{"formula": "rhombohedral TiVO₂", "sg": "R3̄m, No. 166", "xc": "PBE", "volumetric mass density [g cm⁻³]": 5.57, "formation energy with respect to competing phases [meV per atom]": 380, "cohesive energy of the solid [eV atom⁻¹]": 6.15, "N(EF) [per eV per atom]": 0.37}
{"formula": "tetragonal RbKS", "sg": "P4/nmm, No. 129", "xc": "r²SCAN", "volumetric mass density [g cm⁻³]": 2.57, "formation energy with respect to competing phases [meV per atom]": 34}